First-principles data

Calculations on InGaMgO4 in R3m (strained +3.6% in shear between [1-100] and [0001]) with DFT (PBE) yield a strain-induced change in total energy of 3.101 meV per atom and a shearing stress of 2.211 GPa.

Calculations on ordered Zn0.75Cd0.25S0.5Se0.25Te0.25 in Cm ((001) biaxial strain, ε = +0.5%) with r2SCAN+D4 yield a calculated band gap E_g of 0.92 eV.

With DFT (PBEsol), we obtain for Ni2Cu5 in C2/m ((001) biaxial strain, ε = +2.4%) a first-shell Cu bond distance (max.) of 2.586 angstrom and an ε_⊥ (normal to the (001) plane) of -2.865 %.

Calculations on ordered Pd2Ge0.5Sn0.5 in P-6m2 with DFT (PBE) (remark: doubtful: it includes the strain energy of another functional's geometry) yield a ΔH_f of -0.40 eV atom⁻¹.

With DFT (PBE), we obtain for ordered CdS0.25Se0.25Te0.5 in Pm (1 GPa) an average volume per atom of 31.1 Å³/atom.

Calculations on a sheet of HfReS2Se2 with r2SCAN meta-GGA (remark: doubtful) yield a work function of 5.87 eV.

Calculations on Sn2GeC in P-4m2 (+2% biaxial (001) strain at constant perpendicular cell length) with DFT (PBE) yield a calculated band gap E_g of 0.00 eV.

Calculations on MnFe2Ni3 in P4/mmm with PET-OMat-S (machine-learned potential) yield an elastic stiffness constant C44 of 117.5 GPa.

With PBE+U, we obtain for FeNi4Ag3O8 in C2/m an average volume per atom of 10.9 Å³/atom.

With MEAM (force field), we obtain for MnFeNi2 in Pmmm ((001) biaxial strain, ε = +1.6%) (remark: not the ground state) an average volume per atom of 11.8 Å³/atom.

Calculations on ordered Al0.5In1.5O3 in R3 with RPBE yield a reciprocal of the direction-averaged inverse hole effective mass of 2.848 m0.

With PBE+D3(BJ), we obtain for HfZrBr3Cl3 in P31m (at 1 GPa) a lattice constant a of 6.415 angstrom, a unit-cell edge length c of 6.032 angstrom, a D_calc of 4.756 g/cm^3, a mean NN distance of 2.569 angstrom, a shortest center-to-vertex distance in the Hf coordination polyhedron of 2.510 angstrom and a first-shell Hf bond distance (max.) of 3.057 angstrom.

With HSE06@PBE, we obtain for In2GaAl3P6 in Cm a calculated band gap E_g of 2.12 eV.

Calculations on ordered KCaCl2.5Br0.5 in Cmmm with rev-vdW-DF2 yield an average volume per atom of 31.5 Å³/atom.

Calculations on Mn3TeO6 in R-3 ((0001) biaxial strain, ε = +1%) with MACE-MPA-0 (machine-learned potential) (remark: not the ground state) yield a strain-induced change in total energy of 1.574 meV per atom and a mean in-plane stress σ_∥ (positive = tensile) of 1.966 GPa.

Calculations on HfTi4Se10 in P-3m1 (-2.4% biaxial strain in the (0001) plane) with PBE+D3(BJ) yield a D(E) averaged from about 0.4 eV below to about 0.4 eV above E_F of 0.313 states/eV per atom, a strain-induced change in total energy of 11.06 meV per atom and a mean in-plane stress σ_∥ (positive = tensile) of -3.378 GPa.

With DFT (PBEsol), we obtain for Co3Ge2Se2 in R-3m (+2.4% [0001] uniaxial strain, lateral dimensions fixed) a D(E) averaged from about 0.2 eV below to about 0.2 eV above E_F of 0.682 states/eV per atom, a strain-induced change in total energy of 5.000 meV per atom and an axial stress under uniaxial loading (tensile positive) of 4.447 GPa.

With PET-OMat-S (machine-learned potential), we obtain for Cu2PtNi in Cmmm a polycrystalline shear modulus in the Voigt-Reuss-Hill approximation of 60.92 GPa, a Young's modulus E in the Hill approximation of 164.2 GPa, a Poisson's ratio from the Hill-averaged bulk and shear moduli of 0.348, a longitudinal wave speed c_L in a polycrystal of 4.574 km s⁻¹, a shear sound speed (polycrystalline) of 2.209 km s⁻¹ and a θ_D^el of 317.1 K.

Calculations on WAsBr in P-6m2 (6 GPa) with PBE+D3(BJ) yield a ΔV/V_0 of -7.321 %.

With TASK, we obtain for PbZnNCl in P3m1 ((0001) biaxial strain, ε = -1.5%) a reciprocal of the direction-averaged inverse hole effective mass of 1.474 m0.

With RPBE, we obtain for NiB in P63/mmc (+3% biaxial (0001) strain at constant perpendicular cell length) a calculated band gap E_g of 0.00 eV. In experiments on unstrained NiB (Cmcm), the band gap is 0 eV (metallic, no gap).

Calculations on Sn2SbBr in P-6m2 with r2SCAN meta-GGA yield a compression modulus of 36 GPa.

Calculations on Ru5Co3Al8 in Pmmm with DFT (PBE) yield a calculated band gap E_g of 0.00 eV.

Calculations on YbPd2Pb2 in I4/mmm with r2SCAN meta-GGA yield a softest optical mode frequency at q = 0 (negative if unstable) of -60.34 1/cm.